DFT results

| crystal | case | functional | remark | surface stress fxx (x along the 5.11 Å cell edge, tensile > 0) [N/m] | transverse surface stress (90° to the 5.11 Å cell axis, tensile > 0) [N/m] | surface shear stress magnitude along the 5.11 Å cell vector [N/m] |
|---|---|---|---|---|---|---|
| free-standing Hf0.5Zr0.5O2 slab (parent phase: monoclinic P21/c, orientation: (001), cation layers: 6) | Hf and Zr in alternate planes, with 1 H2O taken up on each face per 27 Å² cell | r2SCAN+rVV10 | not checked against measurements | 0.32 | 1.49 | 0.66 |